Computed values

AlCu3 in P63/mmc, No. 194
functional: optB86b-vdW
remark: doubtful: it includes the strain energy of another functional's geometry
formation energy per atom: -0.18 eV per atom
experiment: AlCu3 (phase not stated): formation enthalpy -16.8 kcal/mol (298 K)

ScRa2SbO6 in Fm-3m, No. 225
functional: revTPSS
formation energy per atom: -2.70 eV per atom

CrW4Ta3 in P4/mmm, No. 123
functional: DFT (PBEsol)
formation energy per atom: -0.04 eV per atom

Zn4HgSeTe4 in Cm, No. 8
functional: r2SCAN meta-GGA
formation energy per atom: -0.52 eV per atom

IrNb in P21/m, No. 11
functional: r2SCAN meta-GGA
remark: doubtful: it includes the strain energy of another functional's geometry
formation energy per atom: -0.60 eV per atom

Ti4N in Cmmm, No. 65
functional: r2SCAN meta-GGA
formation energy per atom: -0.86 eV per atom

MoW5Fe2S8 in P1
functional: r2SCAN meta-GGA
formation energy per atom: -0.54 eV per atom

Sn3RuFe2 in Imma, No. 74
functional: r2SCAN meta-GGA
remark: doubtful: it includes the strain energy of another functional's geometry
formation energy per atom: 0.00 eV per atom

Ti2NbC in C2/m
functional: r2SCAN+rVV10
remark: doubtful: it includes the strain energy of another functional's geometry
formation energy per atom: -0.52 eV per atom

RhNb2S6 in C2/m, No. 12
functional: r2SCAN+D3(BJ)
formation energy per atom: -1.04 eV per atom

Pd3Sc2Y in P4/mmm, No. 123
functional: SevenNet-0 (machine-learned potential)
formation energy per atom: -0.90 eV per atom

AlBiSe in P21/m, sheet, 1 layer
functional: optB88-vdW
remark: doubtful: it includes the strain energy of another functional's geometry
formation energy per atom: -0.41 eV per atom

LiKS in P63/mmc, No. 194
functional: PET-OMat-S (machine-learned potential)
formation energy per atom: -1.19 eV per atom

CuMg2Ca2 in R-3m, No. 166
functional: BLYP
remark: doubtful: it includes the strain energy of another functional's geometry
formation energy per atom: -0.15 eV per atom

MgTiIrPt in I-4m2
functional: r2SCAN meta-GGA
formation energy per atom: -0.89 eV per atom

VWSi4 in P4/mmm
functional: PET-MAD-S 1.6 (machine-learned potential)
formation energy per atom: -0.37 eV per atom

BaWN3 in C2/m
functional: r2SCAN+SOC
remark: doubtful: it includes the strain energy of another functional's geometry
formation energy per atom: -0.77 eV per atom

AlGa3SbAs3 in Amm2, No. 38
functional: r2SCAN meta-GGA
formation energy per atom: -0.39 eV per atom

AuCu3Ba2P8 in C2, No. 5
functional: r2SCAN meta-GGA
formation energy per atom: -0.43 eV per atom

Ag6Cu2Pd in Immm, No. 71
functional: N12
formation energy per atom: 0.01 eV per atom

Ni2PtTe3S3 in R3, No. 146
functional: r2SCAN+rVV10
formation energy per atom: -0.34 eV per atom

Au4Pd4PtBa3 in P2, No. 3
functional: HSE06 hybrid DFT
formation energy per atom: -0.66 eV per atom

Ni3Ag3Au2In16 in I222
functional: DFT-LDA
remark: doubtful: it includes the strain energy of another functional's geometry
formation energy per atom: -0.08 eV per atom

ZrHf3Si8 in Cm, No. 8
functional: PET-OMAD-S (machine-learned potential)
formation energy per atom: -0.69 eV per atom

PtNiCo8Pd2Cu4 in I4/mmm, No. 139
functional: r2SCAN meta-GGA
formation energy per atom: 0.07 eV per atom

Ni6PtPd3Co6 in Fmm2, No. 42
functional: DFT (PBEsol)
formation energy per atom: 0.03 eV per atom

CuFe2TiZr2 in I4/mmm, No. 139
functional: r2SCAN meta-GGA
formation energy per atom: -0.04 eV per atom

Y2ScTe2 in P4/mbm
functional: r2SCAN meta-GGA
formation energy per atom: -1.14 eV per atom

AlCr3Y2 in R-3m, No. 166
functional: HSE06 hybrid DFT
remark: doubtful: it includes the strain energy of another functional's geometry
formation energy per atom: 0.80 eV per atom

NaGaSi in P63/mmc
functional: vdW-DF3-opt2
remark: doubtful: it includes the strain energy of another functional's geometry
formation energy per atom: -0.06 eV per atom

Fe4Mn3 in I4mm, No. 107
functional: r2SCAN meta-GGA
remark: doubtful: it includes the strain energy of another functional's geometry
formation energy per atom: 0.39 eV per atom

B4PN3 in Imm2
functional: RPA@r2SCAN
formation energy per atom: -0.69 eV per atom